Computed values

We ran DFT-HSE06 on Co2P5O16 (P2/c) and found that its calculated energy gap is 1.23 eV.